DFT results

C2GaSTi4 in P-6m2 was studied in MACE-MPA-0 (machine-learned potential), where its cell volume per atom equals 13 Å3/atom. CuNi5Sb2 in R-3m (R-3m atomic arrangement with 100% mixed pairs) was studied in MACE-MPA-0 (machine-learned potential), where its cell volume per atom equals 13 Å3/atom.